First-principles data

LAK on r2SCAN geometries predicts that an In atom (bonded to 6 O at 2.07 to 2.65 Å) in InGaZnO₄ (amorphous, low density, 5.53 g/cm³) (defect-free, melt-quenched sample 6) (remark: such values missed their lab check, which had only other elements; a learned potential made the glass) has a ¹¹⁵In nuclear quadrupole coupling constant (C_Q) of 327 MHz.